Computed values

Task: estimate the a fit to the RPA's screening (on r²SCAN's bands) result for defect chalcopyrite cadmium thiogallate.
Answer: range-separation parameter μ 1.24 Å⁻¹

Task: estimate the a fit to the RPA's screening (on r²SCAN's bands) result for ZnCd2Se2S (#36).
Answer: range-separation parameter μ 1.21 Å⁻¹

Task: estimate the a fit to the RPA's screening (on r²SCAN's bands) result for InMgCuTe3 (#8).
Answer: range-separation parameter μ 1.13 Å⁻¹

Task: estimate the a fit to the RPA's screening (on r²SCAN's bands) result for calcite-type indium borate.
Answer: range-separation parameter μ 1.47 Å⁻¹

Task: estimate the a fit to the RPA's screening (on r²SCAN's bands) result for MgHgSi2As4 (I-4).
Answer: range-separation parameter μ 1.18 Å⁻¹

Task: estimate the a fit to the RPA's screening (on r²SCAN's bands) result for MgCdO2 (R-3m).
Answer: range-separation parameter μ 1.44 Å⁻¹

Task: estimate the a fit to the RPA's screening (on r²SCAN's bands) result for SnGe4O9 (C2).
Answer: range-separation parameter μ 1.36 Å⁻¹

Q: What does a fit to the RPA's screening (on r²SCAN's bands) give for ordered BiSbTe1.5Se1.5 (#160)?
A: The range-separation parameter μ is 1.17 Å⁻¹.

Task: estimate the a fit to the RPA's screening (on r²SCAN's bands) result for wurtzite-stannite HgCu2SiS4.
Answer: range-separation parameter μ 1.29 Å⁻¹

Task: estimate the a fit to the RPA's screening (on r²SCAN's bands) result for C2N2 (Pbca).
Answer: range-separation parameter μ 1.30 Å⁻¹

Q: What does a fit to the RPA's screening (on r²SCAN's bands) give for SnTl2O3 (#62)?
A: The range-separation parameter μ is 1.26 Å⁻¹.

Q: What does a fit to the RPA's screening (on r²SCAN's bands) give for Mg7Si8O24 (#12)?
A: The range-separation parameter μ is 1.41 Å⁻¹.